Calculated properties

Within r2SCAN, Mn3GaN3 (space group Cm, monoclinic) is found to have an enthalpy of formation of -0.4 eV atom⁻¹.
Ta6Co16Si7 G phase was studied in r2SCAN, where its enthalpy of formation equals -0.5 eV atom⁻¹.
CsPt (space group P63/mmc, hexagonal) was studied in r2SCAN+rVV10, where its enthalpy of formation equals 0.0 eV atom⁻¹.
Within PBE, LaMgSnH (space group P-6m2, hexagonal) is found to have an enthalpy of formation of -0.6 eV atom⁻¹.
Within r2SCAN, Nb3Sb2Te5 (space group I-43m, cubic) is found to have an enthalpy of formation of -0.5 eV atom⁻¹.
Within r2SCAN, Eu2PH2 (space group P-3m1, trigonal) is found to have an enthalpy of formation of -0.9 eV atom⁻¹.
Tl2GdInTe4 (space group I-42m) was studied in r2SCAN+rVV10, where its enthalpy of formation equals -0.8 eV atom⁻¹.
Within r2SCAN+U, Co2Ta4O13 (space group C2/m, monoclinic) is found to have an enthalpy of formation of -2.6 eV atom⁻¹.
CsSmTe2 (space group R-3m, rhombohedral) was studied in PBE, where its enthalpy of formation equals -1.4 eV atom⁻¹.
Within HSEsol, Bi2SnTe4 (space group R-3m, rhombohedral) is found to have an enthalpy of formation of -0.3 eV atom⁻¹. In the lab, it shows a formation enthalpy of -170.5 kJ/mol (298 K, EMF).
BaCoF4 (space group Cmc21, orthorhombic) was studied in r2SCAN, where its enthalpy of formation equals -3.2 eV atom⁻¹.
BaMnF4 (space group Cmc21) was studied in r2SCAN+U, where its enthalpy of formation equals -3.6 eV atom⁻¹.
Li4NiCu7Si4 (space group P-43m, cubic) was studied in r2SCAN, where its enthalpy of formation equals -0.2 eV atom⁻¹.
TmBi2O4I (space group P4/mmm, tetragonal) was studied in r2SCAN+rVV10, where its enthalpy of formation equals -2.2 eV atom⁻¹.
PbLuAuSe3 (space group Cmcm) was studied in rev-vdW-DF2, where its enthalpy of formation equals -0.9 eV atom⁻¹.
KNiCoSe2 (space group I-4m2, tetragonal) was studied in r2SCAN, where its enthalpy of formation equals -0.6 eV atom⁻¹.
NaBiTi2O6 (space group I4mm) was studied in r2SCAN, where its enthalpy of formation equals -2.7 eV atom⁻¹.
Within r2SCAN+U, LiGa2SbO6 (space group P1) is found to have an enthalpy of formation of -2.0 eV atom⁻¹.
RbMn2TcN4 (space group I-42m, tetragonal) was studied in PBE0, where its enthalpy of formation equals -0.1 eV atom⁻¹.
Within r2SCAN+rVV10, KBa4BiP2 (space group C2/c, monoclinic) (no spin) is found to have an enthalpy of formation of -1.1 eV atom⁻¹.
Cu2BeS2 (space group P-4m2, tetragonal) was studied in HSE06, where its enthalpy of formation equals -0.5 eV atom⁻¹.
Na2CuBe3P3 (space group P63mc) was studied in PBEsol, where its enthalpy of formation equals -0.3 eV atom⁻¹.
LuHfIr2Ge (space group Imm2) was studied in PBE, where its enthalpy of formation equals -0.8 eV atom⁻¹.
Gd3InO6 (space group C2/m, monoclinic) was studied in r2SCAN, where its enthalpy of formation equals -3.2 eV atom⁻¹.